{"compound": "Ir(chd)* → Ir(cyclo[CH2CHCHCHCHCH])* + H* on Ir(100)", "system": "chd: 1,3-cyclohexadiene", "method": "optB88-vdW//rev-vdW-DF2", "remark": "this method puts whole depositions too far uphill", "reaction energy (each species adsorbed separately) [eV]": -0.35}
{"compound": "SiH4* → SiH3* + H* on NiSi(111), Ni/Si termination, 1.9 OCH(CH3)CH2NMe2 per nm² precoverage", "system": "1.54 nm² cell, dmap: 1-dimethylamino-2-propoxide", "method": "rev-vdW-DF2", "remark": "this method missed its lab check on clean surfaces' barriers; the layer has a lower arrangement that the search missed", "energy of the transition state relative to the gas-phase reactant [eV]": -0.01}